Relaxed structures from a DFT study of interstitial Zn at the Sb core of the 90° Shockley partial in GaSb (F-43m)

They can include metastable forms and reference structures, such as a clean host or a free molecule. Learned potentials proposed many of the starting structures, and made any amorphous part.

The defect in the dipole's cell (Ga288Sb288Zn, charge -3, net moment 1 μB), relaxed in r2SCAN:
577
Lattice="21.2393 -21.3152 0.0118 23.7565 21.3152 -0.032 0 0 17.3492" pbc="T T T"
Sb 22.125 -18.215 0.025
Ga 24.595 -17.315 0.02
Sb 16.971 -14.657 0.018
Sb 24.488 -14.659 0.014
Ga 19.476 -13.764 0.021
Ga 26.951 -13.724 0.006
Sb 11.877 -11.127 0.019
Sb 19.438 -11.1 0.015
Sb 26.911 -11.087 0.002
Ga 21.945 -10.216 0.012
Sb 21.969 -7.557 0.014
Ga 16.974 -6.655 0.006
Ga 24.474 -6.663 0.011
Ga 31.893 -6.731 0.004
Ga 9.303 -6.632 0.017
Sb 31.913 -4.105 -0.003
Sb 9.214 -3.965 0.022
Sb 17.093 -3.993 0.001
Sb 24.578 -4.006 0.019
Sb 39.196 -4.044 0.011
Ga 34.404 -3.297 0.013
Ga 4.158 -3.11 0.021
Ga 19.643 -3.115 0.01
Ga 27.085 -3.108 0.016
Sb 19.994 -0.467 0.011
Sb 27.346 -0.453 0.028
Sb 41.373 -0.466 0.031
Ga 22.511 0.448 0.01
Ga 29.866 0.418 0.022
Sb 30.427 3.042 -0.018
Sb 38.348 3.03 0.013
Sb 22.848 3.097 0.006
Sb 15.514 3.236 0.002
Ga 33.064 3.84 0.014
Ga 25.38 3.993 0.011
Ga 40.835 3.992 0.003
Ga 17.992 4.057 0.003
Sb 33.092 6.553 -0.02
Sb 18.066 6.689 -0.003
Sb 25.501 6.654 0.001
Ga 28.027 7.531 0.005
Ga 35.627 7.482 -0.004
Ga 20.549 7.571 -0.005
Sb 20.573 10.218 -0.008
Sb 28.064 10.198 -0.003
Ga 15.617 11.052 -0.007
Ga 23.063 11.108 -0.01
Ga 30.584 11.079 0
Sb 15.592 13.68 0.008
Sb 23.027 13.761 -0.013
Sb 30.558 13.752 -0.009
Ga 18.045 14.628 -0.011
Ga 25.519 14.651 -0.012
Sb 25.421 17.307 -0.014
Ga 20.408 18.19 -0.008
Sb 34.8 -0.706 0.131
Sb 3.812 -0.451 0.111
Ga 1.28 0.446 0.055
Ga 8.608 0.428 0.082
Ga 38.839 0.371 0.174
Ga 14.933 0.679 0.35
Ga 12.65 0.669 1.349
Sb 13.221 -3.869 2.007
Sb 11.874 3.161 2.028
Sb 30.629 -11.088 2.143
Ga 13.168 -6.56 2.097
Ga 15.847 -3.051 2.148
Ga 7.034 4.056 2.127
Ga 14.285 4.155 2.134
Ga 9.419 7.601 2.099
Sb 18.392 -18.21 2.195
Ga 20.874 -17.305 2.194
Sb 20.754 -14.649 2.185
Sb 28.193 -14.62 2.157
Ga 15.652 -13.814 2.186
Ga 23.244 -13.76 2.18
Sb 15.647 -11.122 2.175
Sb 23.2 -11.104 2.176
Ga 33.128 -10.26 2.155
Ga 10.621 -10.182 2.188
Ga 18.168 -10.218 2.186
Ga 25.688 -10.201 2.175
Sb 25.711 -7.551 2.175
Sb 33.113 -7.639 2.16
Sb 10.632 -7.481 2.179
Sb 18.201 -7.544 2.193
Ga 35.592 -6.775 2.19
Ga 20.728 -6.666 2.187
Ga 28.206 -6.663 2.162
Sb 35.598 -4.158 2.2
Sb 5.464 -3.976 2.199
Sb 20.844 -4.003 2.198
Sb 28.302 -4.012 2.171
Ga 23.37 -3.102 2.191
Ga 30.805 -3.139 2.178
Ga 38.003 -3.071 2.174
Ga 7.968 -3.026 2.235
Sb 31.063 -0.486 2.169
Sb 37.429 -0.494 2.229
Sb 16.396 -0.435 2.246
Sb 23.658 -0.448 2.214
Ga 18.886 0.441 2.208
Ga 33.615 0.356 2.221
Ga 26.193 0.454 2.215
Ga 42.579 0.455 2.177
Sb 34.312 2.958 2.197
Sb 4.601 3.097 2.179
Sb 19.143 3.096 2.173
Sb 26.623 3.095 2.177
Ga 36.958 3.816 2.177
Ga 29.21 3.948 2.183
Ga 21.64 3.999 2.177
Sb 36.889 6.535 2.162
Sb 29.292 6.626 2.169
Sb 21.761 6.657 2.165
Sb 14.351 6.765 2.162
Ga 31.847 7.469 2.174
Ga 16.848 7.568 2.165
Ga 24.264 7.555 2.167
Sb 16.856 10.198 2.164
Sb 24.305 10.215 2.162
Sb 31.87 10.173 2.161
Ga 19.33 11.101 2.16
Ga 26.812 11.108 2.162
Sb 19.292 13.745 2.157
Sb 26.79 13.771 2.16
Ga 21.769 14.639 2.156
Ga 29.299 14.673 2.163
Sb 21.666 17.286 2.154
Ga 24.134 18.189 2.153
Sb 23.834 20.85 2.172
Ga 5.108 0.455 2.266
Sb 7.696 -0.36 2.424
Sb 12.66 -0.384 3.874
Ga 12.074 -2.98 4.229
Ga 38.901 0.386 4.206
Ga 10.672 4.115 4.228
Sb 16.98 -14.66 4.349
Sb 24.486 -14.657 4.349
Ga 26.961 -13.76 4.34
Sb 19.448 -11.104 4.347
Sb 26.911 -11.114 4.339
Ga 14.387 -10.174 4.331
Ga 21.954 -10.216 4.345
Ga 29.392 -10.231 4.319
Sb 21.987 -7.558 4.345
Sb 29.387 -7.6 4.331
Sb 14.402 -7.478 4.306
Ga 31.88 -6.786 4.324
Ga 24.489 -6.654 4.343
Sb 31.901 -4.173 4.336
Sb 24.609 -4 4.344
Sb 39.214 -4.044 4.324
Ga 27.117 -3.099 4.344
Sb 41.421 -0.465 4.346
Sb 38.355 3.034 4.337
Sb 15.43 3.102 4.278
Sb 22.855 3.101 4.345
Sb 8.209 3.228 4.331
Ga 17.919 3.98 4.333
Ga 25.389 4.002 4.341
Ga 40.838 3.993 4.322
Sb 18.037 6.633 4.328
Sb 10.659 6.743 4.251
Sb 25.512 6.666 4.333
Ga 20.524 7.538 4.332
Ga 35.628 7.484 4.328
Ga 13.132 7.612 4.331
Ga 28.04 7.553 4.328
Sb 13.123 10.233 4.33
Sb 20.559 10.191 4.325
Sb 28.088 10.226 4.325
Ga 15.622 11.061 4.333
Ga 23.048 11.091 4.33
Ga 30.614 11.126 4.321
Sb 15.601 13.686 4.337
Sb 23.015 13.745 4.327
Sb 30.623 13.818 4.322
Ga 18.056 14.631 4.326
Ga 25.505 14.637 4.327
Sb 25.398 17.293 4.326
Ga 20.426 18.191 4.325
Sb 22.133 -18.21 4.363
Ga 24.606 -17.308 4.36
Ga 19.483 -13.765 4.351
Sb 11.878 -11.126 4.351
Ga 16.946 -6.617 4.359
Ga 9.388 -6.513 4.357
Sb 17.028 -3.944 4.372
Sb 9.414 -3.801 4.362
Ga 34.362 -3.299 4.361
Ga 4.124 -3.123 4.356
Ga 19.599 -3.094 4.361
Sb 3.783 -0.461 4.365
Sb 27.434 -0.455 4.36
Sb 19.936 -0.444 4.445
Ga 15.141 0.429 4.394
Ga 29.988 0.363 4.418
Ga 1.274 0.451 4.357
Ga 22.47 0.453 4.399
Sb 30.441 3.021 4.364
Ga 33.068 3.836 4.384
Sb 33.098 6.548 4.362
Sb 33.998 -0.709 4.62
Ga 8.804 0.663 4.698
Ga 11.081 0.657 5.704
Sb 37.803 -0.468 6.43
Sb 11.821 3.147 6.376
Ga 9.431 7.587 6.44
Sb 18.375 -18.213 6.532
Ga 20.863 -17.313 6.532
Sb 20.747 -14.654 6.525
Sb 28.193 -14.609 6.524
Ga 15.699 -13.762 6.512
Ga 23.24 -13.765 6.521
Sb 15.67 -11.087 6.496
Sb 23.196 -11.107 6.517
Sb 30.636 -11.093 6.483
Ga 10.621 -10.185 6.518
Ga 18.189 -10.207 6.513
Ga 25.685 -10.204 6.505
Ga 33.122 -10.228 6.508
Sb 25.709 -7.553 6.511
Sb 33.114 -7.606 6.508
Sb 10.63 -7.486 6.523
Sb 18.222 -7.543 6.508
Ga 35.607 -6.777 6.517
Ga 20.746 -6.664 6.512
Ga 28.204 -6.666 6.502
Ga 13.161 -6.565 6.495
Sb 35.581 -4.157 6.524
Sb 5.439 -4.013 6.512
Sb 20.866 -4.006 6.509
Sb 28.298 -4.022 6.51
Sb 13.206 -3.872 6.485
Ga 7.929 -3.057 6.511
Ga 23.394 -3.104 6.512
Ga 30.78 -3.122 6.478
Ga 37.981 -3.132 6.482
Sb 31.394 -0.563 6.453
Sb 23.721 -0.455 6.525
Ga 26.237 0.454 6.515
Ga 42.59 0.454 6.515
Sb 34.521 3.007 6.537
Sb 4.601 3.112 6.519
Sb 19.114 3.087 6.51
Sb 26.618 3.103 6.509
Ga 14.304 4.015 6.465
Ga 21.627 3.988 6.506
Ga 29.183 3.982 6.499
Ga 37.041 3.952 6.5
Ga 7.044 4.07 6.527
Sb 21.753 6.65 6.502
Sb 36.95 6.629 6.495
Sb 14.33 6.664 6.482
Sb 29.28 6.651 6.5
Ga 16.82 7.528 6.492
Ga 24.26 7.544 6.5
Ga 31.823 7.518 6.497
Sb 16.848 10.165 6.493
Sb 24.301 10.203 6.497
Sb 31.86 10.204 6.495
Ga 19.325 11.078 6.493
Ga 26.808 11.09 6.495
Sb 19.296 13.723 6.486
Sb 26.78 13.751 6.492
Ga 21.769 14.639 6.497
Ga 29.286 14.642 6.487
Sb 21.674 17.291 6.495
Ga 24.143 18.198 6.501
Sb 23.879 20.866 6.525
Ga 15.794 -3.01 6.563
Sb 7.354 -0.439 6.617
Ga 4.88 0.45 6.568
Ga 18.635 0.449 6.599
Ga 35.291 0.416 6.605
Sb 16.039 -0.348 6.749
Sb 11.077 -0.414 8.209
Ga 30.003 0.389 8.543
Sb 14.437 -7.529 8.641
Sb 39.208 -4.072 8.642
Ga 11.708 -3.009 8.557
Sb 30.442 3.045 8.645
Ga 33.055 3.87 8.648
Ga 10.685 4.094 8.563
Sb 33.092 6.573 8.648
Sb 10.649 6.721 8.608
Ga 13.13 7.575 8.646
Ga 18.055 14.604 8.649
Sb 22.134 -18.213 8.703
Ga 24.602 -17.31 8.697
Sb 16.972 -14.654 8.689
Sb 24.494 -14.653 8.689
Ga 19.478 -13.761 8.693
Ga 26.957 -13.716 8.68
Sb 11.877 -11.119 8.69
Sb 19.441 -11.097 8.688
Sb 26.92 -11.076 8.676
Ga 14.398 -10.209 8.668
Ga 21.949 -10.211 8.685
Ga 29.409 -10.201 8.651
Sb 21.978 -7.553 8.687
Sb 29.422 -7.562 8.666
Ga 16.972 -6.654 8.678
Ga 24.485 -6.657 8.682
Ga 31.915 -6.704 8.678
Ga 9.303 -6.63 8.692
Sb 31.944 -4.07 8.66
Sb 9.213 -3.964 8.698
Sb 17.09 -3.992 8.673
Sb 24.598 -4.001 8.687
Ga 34.44 -3.272 8.723
Ga 4.163 -3.112 8.7
Ga 19.639 -3.114 8.68
Ga 27.108 -3.096 8.672
Sb 19.985 -0.466 8.679
Sb 27.434 -0.453 8.669
Sb 41.391 -0.469 8.676
Ga 38.869 0.383 8.658
Ga 1.306 0.45 8.745
Ga 22.498 0.452 8.669
Sb 38.349 3.032 8.667
Sb 8.271 3.107 8.665
Sb 22.847 3.1 8.677
Sb 15.512 3.236 8.676
Ga 25.381 3.997 8.674
Ga 40.838 3.996 8.672
Ga 17.991 4.058 8.676
Sb 18.065 6.69 8.668
Sb 25.5 6.658 8.672
Ga 28.027 7.535 8.672
Ga 35.624 7.494 8.657
Ga 20.549 7.571 8.67
Sb 13.122 10.202 8.651
Sb 20.573 10.217 8.667
Sb 28.063 10.201 8.669
Ga 15.62 11.036 8.66
Ga 23.064 11.105 8.666
Ga 30.583 11.081 8.671
Sb 15.6 13.66 8.664
Sb 23.03 13.757 8.664
Sb 30.557 13.753 8.665
Ga 25.523 14.648 8.665
Sb 25.427 17.303 8.665
Ga 20.413 18.184 8.659
Sb 3.829 -0.452 8.797
Ga 8.608 0.427 8.76
Sb 34.854 -0.675 8.985
Ga 14.931 0.68 9.025
Ga 12.649 0.668 10.026
Sb 13.221 -3.869 10.681
Sb 37.499 -0.611 10.68
Sb 11.874 3.16 10.704
Sb 28.193 -14.62 10.832
Sb 15.645 -11.123 10.847
Sb 30.625 -11.091 10.817
Ga 33.12 -10.262 10.834
Ga 25.691 -10.198 10.85
Sb 33.104 -7.639 10.84
Sb 25.715 -7.549 10.848
Ga 28.211 -6.66 10.836
Ga 13.168 -6.559 10.771
Sb 28.305 -4.009 10.839
Ga 37.991 -3.208 10.817
Ga 15.847 -3.051 10.822
Ga 23.367 -3.101 10.849
Ga 30.81 -3.14 10.84
Sb 31.033 -0.485 10.807
Ga 26.188 0.455 10.82
Ga 42.568 0.457 10.832
Sb 34.274 2.989 10.849
Sb 19.142 3.098 10.846
Sb 26.622 3.096 10.839
Ga 36.937 3.821 10.821
Ga 21.64 4 10.848
Ga 29.206 3.955 10.83
Ga 7.034 4.056 10.803
Ga 14.285 4.153 10.809
Sb 36.882 6.54 10.823
Sb 29.291 6.632 10.836
Sb 21.76 6.658 10.841
Sb 14.352 6.763 10.838
Ga 31.843 7.481 10.839
Ga 9.417 7.599 10.773
Ga 16.85 7.563 10.839
Ga 24.264 7.555 10.841
Sb 16.858 10.191 10.836
Sb 24.305 10.214 10.838
Sb 31.868 10.181 10.835
Ga 19.331 11.098 10.836
Ga 26.812 11.106 10.838
Sb 19.292 13.742 10.83
Sb 26.791 13.769 10.838
Ga 21.769 14.635 10.831
Ga 29.3 14.67 10.84
Sb 21.665 17.284 10.824
Ga 24.133 18.188 10.828
Sb 23.825 20.849 10.844
Sb 18.395 -18.208 10.861
Ga 20.878 -17.303 10.867
Sb 20.755 -14.648 10.858
Ga 15.65 -13.816 10.856
Ga 23.245 -13.758 10.854
Sb 23.202 -11.103 10.85
Ga 10.622 -10.18 10.861
Ga 18.167 -10.22 10.858
Sb 10.633 -7.479 10.854
Sb 18.2 -7.546 10.865
Ga 35.602 -6.852 10.857
Ga 20.726 -6.667 10.856
Sb 35.588 -4.248 10.874
Sb 5.466 -3.979 10.877
Sb 20.843 -4.004 10.864
Ga 7.97 -3.027 10.913
Sb 16.396 -0.435 10.92
Sb 23.653 -0.449 10.86
Ga 18.885 0.443 10.88
Ga 33.509 0.417 10.945
Sb 4.603 3.096 10.856
Ga 5.114 0.455 10.95
Sb 7.7 -0.36 11.105
Sb 12.663 -0.384 12.552
Ga 38.789 0.398 12.847
Ga 12.076 -2.98 12.905
Sb 34.766 -0.677 12.948
Ga 10.672 4.114 12.904
Sb 10.658 6.742 12.925
Sb 22.133 -18.21 13.037
Ga 24.606 -17.306 13.035
Sb 16.97 -14.669 13.019
Sb 24.487 -14.654 13.024
Ga 19.477 -13.774 13.023
Ga 26.964 -13.755 13.015
Sb 11.879 -11.126 13.024
Sb 19.442 -11.11 13.02
Sb 26.918 -11.106 13.013
Ga 14.388 -10.175 13.005
Ga 21.948 -10.222 13.017
Ga 29.401 -10.217 12.993
Sb 21.978 -7.563 13.016
Sb 29.404 -7.581 13.005
Sb 14.403 -7.478 12.98
Ga 24.48 -6.659 13.011
Ga 31.899 -6.734 13.005
Ga 16.946 -6.618 13.032
Ga 9.389 -6.514 13.033
Sb 31.919 -4.103 13.02
Sb 24.59 -4.004 13.009
Sb 39.208 -4.047 13.012
Sb 17.03 -3.944 13.044
Sb 9.416 -3.802 13.039
Ga 34.407 -3.284 13.027
Ga 4.122 -3.123 13.032
Ga 19.601 -3.094 13.031
Ga 27.097 -3.105 13.001
Sb 3.771 -0.462 13.042
Sb 41.345 -0.467 12.962
Sb 27.355 -0.449 12.995
Ga 1.257 0.45 13.035
Ga 29.87 0.434 12.972
Sb 38.329 3.047 12.981
Sb 15.432 3.101 12.954
Sb 22.855 3.1 13.015
Sb 30.426 3.054 13.032
Sb 8.209 3.227 13.006
Ga 33.058 3.868 13.039
Ga 17.921 3.981 13.009
Ga 25.388 4 13.006
Ga 40.835 3.981 12.986
Sb 18.037 6.634 13.006
Sb 33.09 6.57 13.037
Sb 25.512 6.665 13.006
Ga 20.524 7.539 13.009
Ga 35.63 7.484 12.999
Ga 13.131 7.61 13.006
Ga 28.04 7.551 13.001
Sb 13.122 10.229 13.004
Sb 20.557 10.194 13.005
Sb 28.088 10.225 13.002
Ga 15.627 11.039 13.011
Ga 23.048 11.091 13.007
Ga 30.615 11.125 12.998
Sb 15.609 13.658 13.017
Sb 23.012 13.746 13.004
Sb 30.624 13.817 12.999
Ga 18.054 14.623 13.003
Ga 25.503 14.637 13.003
Sb 25.394 17.293 13.001
Ga 20.419 18.192 12.988
Sb 19.94 -0.445 13.113
Ga 15.146 0.428 13.071
Ga 22.476 0.452 13.058
Ga 8.808 0.663 13.376
Ga 11.083 0.657 14.38
Sb 11.823 3.148 15.051
Ga 14.306 4.014 15.14
Ga 9.43 7.586 15.113
Sb 18.358 -18.218 15.203
Ga 20.852 -17.323 15.203
Sb 20.736 -14.664 15.199
Sb 28.192 -14.609 15.198
Ga 15.707 -13.759 15.188
Ga 23.23 -13.778 15.195
Sb 15.672 -11.086 15.171
Sb 23.18 -11.123 15.191
Sb 30.634 -11.094 15.157
Ga 10.623 -10.19 15.195
Ga 18.19 -10.207 15.187
Ga 25.667 -10.229 15.179
Ga 33.119 -10.228 15.178
Sb 25.672 -7.585 15.184
Sb 33.11 -7.605 15.182
Sb 10.632 -7.49 15.198
Sb 18.221 -7.544 15.182
Ga 35.61 -6.799 15.19
Ga 20.744 -6.665 15.185
Ga 28.161 -6.724 15.175
Ga 13.163 -6.566 15.171
Sb 35.584 -4.181 15.192
Sb 28.195 -4.093 15.183
Sb 5.438 -4.014 15.187
Sb 20.862 -4.008 15.183
Sb 13.209 -3.873 15.161
Ga 30.668 -3.262 15.182
Ga 37.976 -3.15 15.184
Ga 7.929 -3.057 15.185
Ga 23.389 -3.107 15.185
Ga 15.798 -3.011 15.238
Sb 30.809 -0.644 15.167
Zn 33.304 -0.627 15.248
Sb 23.707 -0.457 15.197
Sb 37.921 -0.472 15.177
Ga 4.877 0.449 15.24
Ga 42.508 0.442 15.178
Ga 26.214 0.464 15.186
Ga 35.524 0.578 15.217
Sb 4.6 3.111 15.193
Sb 19.117 3.086 15.186
Sb 26.606 3.107 15.184
Sb 34.528 3.07 15.196
Ga 21.63 3.984 15.181
Ga 29.168 3.982 15.185
Ga 37.07 3.971 15.185
Ga 7.043 4.07 15.2
Sb 21.755 6.647 15.177
Sb 36.956 6.642 15.171
Sb 14.331 6.663 15.156
Sb 29.278 6.651 15.178
Ga 16.822 7.528 15.173
Ga 24.262 7.54 15.176
Ga 31.821 7.516 15.184
Sb 16.848 10.166 15.179
Sb 24.301 10.201 15.172
Sb 31.86 10.202 15.175
Ga 19.322 11.086 15.173
Ga 26.808 11.088 15.171
Sb 19.287 13.735 15.173
Sb 26.779 13.75 15.167
Ga 21.762 14.646 15.171
Ga 29.285 14.641 15.162
Sb 21.661 17.3 15.169
Ga 24.133 18.202 15.171
Sb 23.824 20.865 15.184
Sb 7.352 -0.439 15.29
Ga 18.647 0.447 15.275
Sb 16.047 -0.349 15.424
Sb 11.078 -0.415 16.882
Ga 11.709 -3.01 17.231
Ga 10.686 4.096 17.237
Ga 14.398 -10.213 17.345
Ga 29.4 -10.216 17.327
Sb 29.402 -7.583 17.341
Sb 14.437 -7.531 17.317
Sb 8.272 3.108 17.338
Sb 10.649 6.723 17.282
Ga 13.131 7.577 17.318
Sb 13.123 10.204 17.321
